DFT results

According to r²SCAN, K4CdBi2 (R-3m) has a calculated E_gap of 0.72 eV.

According to r²SCAN, K2Na2Ag2SbBi (Pm) has a formation energy per atom of -0.41 eV atom⁻¹.

At the LDA+U+SOC level, Mg2Cr2O7 (C2/m) shows a highest spin moment of any atom of 1.167 μ_B and a maximum absolute local orbital moment of 0.027 μ_B.

According to HSE, a neutral ruthenium-site vacancy (11-fold site) in ScRu₆P₄ (P6̄m2) (supercell of 33 atoms) has a density of states within about 0.4 eV of the Fermi energy of 0.345 states/eV per atom.

According to GGA-PBEsol, the (10-10) surface of HfRhAs (P-62m) (5.7 Å film) has a density of states within about 0.2 eV of the Fermi energy of 0.763 states/eV per atom.

According to SOGGA, HgN₂ (C2/m) (remark: doubtful) has a calculated E_gap of 0.19 eV.

According to HSE, Ta₂Mo (P3̄m1) has a calculated E_gap of 0.00 eV.

At the GGA-PBEsol level, a neutral oxygen-site vacancy (next to 3 Pt) in a sheet of MnPt₃O₈ (36-atom cell, chemical potentials of the pure elements) (remark: not the ground state) shows a defect formation energy of 1.97 eV.